PW91 gives an ultrathin sheet of SnPbSeTe a calculated E_g of 0.7 eV.